## cubic Y₂O₃ in Ia3̄, No. 206, hafnium substitutional on yttrium, Y site with O coordination number 6 and average bond distance 2.28 Å, supercell moment 1 μB for charge 0, 0 μB for charge -1, metastable atomic arrangement for charge 0
r2SCAN + one-dimensional multiphonon theory with HSE06 coupling results
remark: such values missed their lab check badly, and real capture can be far faster
electron capture cross-section σn at room temperature via direct multiphonon emission, defect charge q = 0 before capture: 1.3e-17 cm²

## hexagonal La2O3 in P-3m1, C on O's site, net spin 0 μB at charge +4 and 1 μB at charge +3, in a metastable form at charge +3
HISS + one-dimensional multiphonon theory with HSE06 coupling results
remark: it has rearranged away from the named sites; one charge is never the lowest (negative U); from an extrapolated curve; depends on where the coupling is taken; such values missed their lab check badly, and real capture can be far faster
electron capture cross-section σn at room temperature via direct multiphonon emission, defect charge q = +4 before capture: 1e-14 cm²